Computed values

| Compound | System | Theory | Remark | Differential adsorption reaction energy per molecule, 0 → 0.8 molecules/nm² (negative = exothermic) [eV] |
|---|---|---|---|---|
| amorphous HfO2 with 6.7 OH per nm² | inhibitor layer of benzoic acid (bound by PhCOOH + OH* → C7H5O2* + H2O), 1.19 nm² cell | r2SCAN+rVV10 | this method missed its lab check on layers' densities and losses; one patch of a glass that a learned potential made | -0.76 |